DFT results

Compound & Space group & Functional & Remark & Shear modulus (Hill average) [GPa] & Young's modulus (Hill average) [GPa] & Elastic constant C11 [GPa] & Elastic constant C12 [GPa] & Elastic constant C13 [GPa] & Elastic constant C33 [GPa] \\
\hline
B$_{2}$NP & P-6m2, no. 187 & rev-vdW-DF2 & doubtful & 44.02 & 113.8 & 438.9 & 228.7 & 0.19 & 33.19 \\